r2SCAN+D3(BJ)+SOC gives triclinic C10H6Se2 [P-1, no. 2] an electron effective mass of 1.55 m0.

MS2 gives Ba2SrSn2O7 [I4/mmm] (at 15 GPa) an electron effective mass of 0.38 m0.

mTASK gives orthorhombic ordered AlP0.625As0.375 [Amm2, no. 38] (in the Al8P5Sb3 lattice) (remark: doubtful) an electron effective mass of 0.33 m0.

r2SCAN+D3(BJ) predicts that MgGeO3 [P21/m] has an electron effective mass of 0.38 m0.

PBEsol gives WTeO6 [P6/mmm] (-1.2% biaxial strain in the (11-20) plane) an electron effective mass of 0.26 m0.

MS0 gives Kr [Fm-3m] (at 1 GPa) an electron effective mass of 0.46 m0. As measured, Kr (solid, Fm-3m) at ambient pressure has an electron mass of 0.5 m_e (from Wannier series of methyl iodide impurity, impurity absorption spectra).

PBEsol predicts that BAlN2 [Pca21] (-1.5% biaxial strain in the (001) plane) has an electron effective mass of 0.52 m0.

r2SCAN gives rhombohedral magnesium manganese tin oxide MgMn2SnO6 [R3, no. 146] (remark: doubtful: the gap is so narrow that the bands may be inverted) an electron effective mass of 0.82 m0.

rVV10 gives monoclinic C5H5NO3S [P2_1/c, no. 14] an electron effective mass of 2.26 m0.

r2SCAN+D3(BJ) predicts that CI3F3Ge [C2/m] has an electron effective mass of 1.16 m0.

HSE06+D3 predicts that triclinic C16H4I4N4 [P-1, no. 2] (remark: doubtful) has an electron effective mass of 3.96 m0.

HISS gives monoclinic ordered Mg2SI1.5Br0.5 [Cm, no. 8] (remark: doubtful) an electron effective mass of 0.41 m0.